| compound | space group | theory | remark | formation enthalpy [eV/atom] |
|---|---|---|---|---|
| GaAlNP | P3m1 | GGA-PBEsol | - | -0.54 |
| NdGa3 | Pm-3m | PET-OMat-S (machine-learned potential) | - | -0.50 |
| tetragonal In₃GaSe₄ | I-42m | TPSS | - | -0.50 |
| hexagonal ScV₂N₂Br | P-6m2 | DFT-LDA | doubtful: it includes the strain energy of another functional's geometry | -1.26 |
| hexagonal Ag₂GaSn | P-6m2 | GGA-PBE | - | 0.06 |
| rhombohedral LuAP | R32 | revPBE | doubtful: it includes the strain energy of another functional's geometry | -2.97 |
| TaW2Si6 | C2/m | GGA-PBEsol | - | -0.47 |
| RbAu3Se2 | P-3m1 | PBEsol+D3(BJ) | - | -0.27 |
| tetragonal CdGeS₂ | I4/mcm | GGA-PBEsol | - | -0.09 |
| trigonal InSb₂Ga₃N₆ | P31m | GGA-PBE | doubtful: it includes the strain energy of another functional's geometry | 0.22 |
| tetragonal ScLuY₂O₆ | I-42m | r²SCAN | - | -3.21 |
| GaAlBN3 | P3m1 | PET-OMAD-S (machine-learned potential) | - | -0.84 |
| rhombohedral AsSb₃Se₂Te₄ | R3m | DFT-LDA | - | -0.10 |
| rhombohedral AgIn₃O₂ | R-3m | MACE-MPA-0 (machine-learned potential) | - | -0.46 |
| Pt2In3 | P-3m1 | GGA-PBEsol | doubtful: it includes the strain energy of another functional's geometry | -0.48 |
| monoclinic B₄Al₄NP₇ | Cm | GGA-PBE | - | -0.19 |